Computed values

[rev-vdW-DF2] monoclinic Bi2GaSbTe6 (Cm), biaxially strained by +1.5% in the (100) plane: calculated energy gap = 0.00 eV
[CHGNet 0.3.0 (machine-learned potential)] hexagonal Si3Ti3V2 (P63/mcm), biaxially strained by -1.5% in the (10-10) plane: volume = 14.2 A^3/atom
[r²SCAN+D3(BJ)] tetragonal BrClCs2I4Sn (I4mm): volume = 41.0 A^3/atom
[LDA] monoclinic Ba2O9SrTi3 (Pm): electron effective mass m* = 0.66 m_0
[PET-OMAD-S (machine-learned potential)] cubic Al2Mg (Fd-3m): B0 = 64 GPa
[GGA-PBE] K2NiF4-type O4Sr2Zr, +2.4% equibiaxial strain in (001), other strain components zero: orientationally averaged effective hole mass (harmonic average) = 1.576 m_0, strain energy = 14.27 meV atom⁻¹, mean in-plane stress (negative in compression) = 5.872 GPa
[r²SCAN] tetragonal AsAuCs2I6 (P4/mmm), at the lattice parameters of Cs2AuSbI6: calculated energy gap = 0.00 eV
[r²SCAN] tetragonal Al2CoRu (P4/mmm), biaxially strained by -0.8% in the (001) plane: a-axis lattice constant = 2.893 Å, c-axis length = 5.839 Å, volumetric mass density = 7.269 g/cm^3, mean NN distance = 2.499 Å, shortest Ru–neighbor distance in the first coordination shell = 2.542 Å, maximum distance from Ru to its first-shell neighbors = 2.542 Å
[MACE-MPA-0 (machine-learned potential)] tetragonal AlGaLa2Se6 (P4/mmm) (remark: without LO-TO splitting): highest Γ-point phonon frequency = 306 1/cm
[PBE+U] tetragonal Cr4F13Na (I-4): total magnetic moment per atom = 0.00 μB per atom
[PET-OMat-S (machine-learned potential)] Al2GeSiO7 (Cm), -1.5% biaxial strain in the (001) plane: volume = 10.6 A^3/atom
[LDA] hexagonal IIn2P (P-6m2) (remark: doubtful): electron effective mass m* = 1.55 m_0